First-principles data

Q: What does HSE06 give for Cl$_{2}$Cu$_{2}$O$_{4}$Sr$_{2}$Yb (I4/mmm, #139)?
A: The sizes of the largest moments within atomic spheres (Yb) is 0.97 μB and the sizes of the largest moments within atomic spheres (Cu) is 0.14 μB.

Task: estimate the HSE06 result for Cl$_{8}$MnNaPb$_{2}$ (P2/m, #10).
Answer: sizes of the largest moments within atomic spheres (Mn) 4.19 μB

Q: What does HSE06 give for AgCsF$_{6}$Rh (P312, #149)?
A: The sizes of the largest moments within atomic spheres (Rh) is 0.62 μB.

Q: What does HSE06 give for BaCuIrO6 (C2, #5)?
A: The sizes of the largest moments within atomic spheres (Ir) is 0.66 μB and the sizes of the largest moments within atomic spheres (O) is 0.17 μB.

Q: What does HSE06 give for CuGaLaO$_{5}$Sr (Cm, #8)?
A: The sizes of the largest moments within atomic spheres (Cu) is 0.68 μB.

Task: estimate the HSE06 result for NaRuOBr4 (C2/m).
Answer: sizes of the largest moments within atomic spheres (Ru) 0.38 μB

Q: What does HSE06 give for CoHgO$_{8}$Pu$_{2}$ (Cmmm, #65)?
A: The sizes of the largest moments within atomic spheres (Co) is 2.55 μB, the sizes of the largest moments within atomic spheres (Pu) is 1.94 μB and the sizes of the largest moments within atomic spheres (O) is 0.13 μB.

Task: estimate the HSE06 result for C$_{30}$H$_{14}$CuF$_{8}$O$_{4}$ (P-1, #2).
Answer: sizes of the largest moments within atomic spheres (Cu) 0.73 μB